First-principles data

When LiCu5I6 (P3m1) is calculated with r2SCAN+rVV10, the theoretical density is 5.59 g/cm³, the E$_{hull}$ (compound itself excluded from the hull) is 33 meV/atom and the atomization energy per atom is 2.92 eV/atom.
We ran r²SCAN on lanthanum rhodium silicide (La$_4$Rh$_3$Si) (Pmm2) and found that its theoretical density is 7.59 g/cm³, its E$_{hull}$ (compound itself excluded from the hull) is 58 meV/atom, its atomization energy per atom is 5.36 eV/atom and its N(E$_F$) is 0.59 per eV per atom.
When calcium nickel tungsten oxide (Ca$_2$NiWO$_6$) (Fm$\bar{3}$m) is calculated with r2SCAN+U, the theoretical density is 5.90 g/cm³ and the E$_{hull}$ (compound itself excluded from the hull) is 106 meV/atom.
We ran r²SCAN on lanthanum orthoantimonate (P2$_1$/c) and found that its theoretical density is 6.52 g/cm³, its E$_{hull}$ (compound itself excluded from the hull) is -43 meV/atom and its atomization energy per atom is 5.53 eV/atom.
We ran r²SCAN on Zn2NI (Pnma) and found that its theoretical density is 5.69 g/cm³, its E$_{hull}$ (compound itself excluded from the hull) is -57 meV/atom and its atomization energy per atom is 2.59 eV/atom.
We ran r²SCAN on Hf5ZrN3 (C2/m) and found that its theoretical density is 12.22 g/cm³, its E$_{hull}$ (compound itself excluded from the hull) is 12 meV/atom, its atomization energy per atom is 7.12 eV/atom and its N(E$_F$) is 0.41 per eV per atom.
We ran r²SCAN on ScGa3N4 (Cm) and found that its theoretical density is 5.31 g/cm³, its E$_{hull}$ (compound itself excluded from the hull) is 135 meV/atom and its atomization energy per atom is 4.86 eV/atom.
Experiment gives MgSe (Fm-3m) a density of 4.21 g/cm³ (rock salt). Experiment gives MgSe (phase not stated) a cohesive energy of 662 kJ/mol (heats of formation). We ran r²SCAN on NaCl-type magnesium selenide and found that its theoretical density is 4.18 g/cm³, its E$_{hull}$ (compound itself excluded from the hull) is 11 meV/atom and its atomization energy per atom is 3.58 eV/atom.
We ran r²SCAN on Tm4ZrN5 (C2/m) and found that its theoretical density is 10.51 g/cm³, its E$_{hull}$ (compound itself excluded from the hull) is -2 meV/atom and its N(E$_F$) is 0.13 per eV per atom.
As measured, Ti2O (P-3m1) has a density of 5 g/cm³ (hexagonal, X-ray density). We ran r2SCAN+D4 on anti-CdI2-type Ti2O (P-3m1) and found that its theoretical density is 5.13 g/cm³, its E$_{hull}$ (compound itself excluded from the hull) is 9 meV/atom and its N(E$_F$) is 0.31 per eV per atom.
We ran r2SCAN+rVV10 on Cd3Te2Se (Cc) and found that its theoretical density is 5.74 g/cm³, its E$_{hull}$ (compound itself excluded from the hull) is 7 meV/atom and its atomization energy per atom is 2.53 eV/atom.
We ran r²SCAN on WCo$_7$ intermetallic (P$\bar{6}$m2) and found that its theoretical density is 11.17 g/cm³, its E$_{hull}$ (compound itself excluded from the hull) is 161 meV/atom, its atomization energy per atom is 4.97 eV/atom and its N(E$_F$) is 0.96 per eV per atom.
When Ca$_3$YZn$_4$ intermetallic (P4/mmm) is calculated with r²SCAN, the theoretical density is 4.08 g/cm³, the E$_{hull}$ (compound itself excluded from the hull) is 25 meV/atom, the atomization energy per atom is 2.30 eV/atom and the N(E$_F$) is 0.60 per eV per atom.
We ran OFR2 on TaMnCo$_4$ intermetallic (F$\bar{4}$3m) and found that its theoretical density is 10.94 g/cm³ and its N(E$_F$) is 0.90 per eV per atom.
We ran r²SCAN on NdGeSi (Imma) and found that its theoretical density is 6.21 g/cm³, its E$_{hull}$ (compound itself excluded from the hull) is 56 meV/atom and its N(E$_F$) is 0.35 per eV per atom.
Experimentally, ZnAs2 (monoclinic, P21/c) has a density of 4.94 g/cm³. When zinc diarsenide (I4$_1$22) is calculated with r2SCAN+rVV10, the theoretical density is 5.65 g/cm³, the E$_{hull}$ (compound itself excluded from the hull) is 66 meV/atom and the atomization energy per atom is 2.74 eV/atom.
When gallium telluride (Ga$_7$Te$_{10}$) (R32) is calculated with r2SCAN+rVV10, the theoretical density is 5.48 g/cm³, the E$_{hull}$ (compound itself excluded from the hull) is -2 meV/atom and the atomization energy per atom is 3.11 eV/atom.
When rubidium cadmium oxide (Rb$_2$CdO$_2$) (Pbcn) is calculated with r²SCAN, the theoretical density is 4.94 g/cm³, the E$_{hull}$ (compound itself excluded from the hull) is -23 meV/atom and the atomization energy per atom is 2.90 eV/atom.
When palladium gold oxide (PdAuO$_2$) (C2/m) is calculated with r²SCAN, the theoretical density is 10.04 g/cm³, the E$_{hull}$ (compound itself excluded from the hull) is 41 meV/atom, the atomization energy per atom is 3.64 eV/atom and the N(E$_F$) is 0.10 per eV per atom.
When TiP-type HfAs (P6$_3$/mmc) is calculated with r2SCAN+rVV10, the theoretical density is 10.75 g/cm³, the E$_{hull}$ (compound itself excluded from the hull) is -187 meV/atom, the atomization energy per atom is 6.05 eV/atom and the N(E$_F$) is 0.28 per eV per atom.
When LaZn$_2$PN$_4$ (I$\bar{4}$2m) is calculated with r2SCAN+rVV10, the theoretical density is 6.26 g/cm³, the E$_{hull}$ (compound itself excluded from the hull) is -67 meV/atom and the atomization energy per atom is 4.73 eV/atom.
In experiments on ThO2 (Fm-3m), the density is 10.05 g/cm³ (face-centred cubic, calculated from lattice constant) and the cohesive energy is 8.022 eV per atom (heats of formation). We ran r²SCAN on thorium(IV) oxide (Fm$\bar{3}$m) and found that its theoretical density is 9.97 g/cm³, its E$_{hull}$ (compound itself excluded from the hull) is -367 meV/atom and its atomization energy per atom is 8.05 eV/atom.
We ran r2SCAN+rVV10 on Sc$_4$GeTe$_4$ (C2/m) and found that its theoretical density is 5.30 g/cm³, its E$_{hull}$ (compound itself excluded from the hull) is 3 meV/atom, its atomization energy per atom is 4.78 eV/atom and its N(E$_F$) is 0.09 per eV per atom.
When calcium manganese telluride (CaMnTe$_2$) (P$\bar{4}$m2) is calculated with r²SCAN, the theoretical density is 3.89 g/cm³, the E$_{hull}$ (compound itself excluded from the hull) is 188 meV/atom and the atomization energy per atom is 3.54 eV/atom.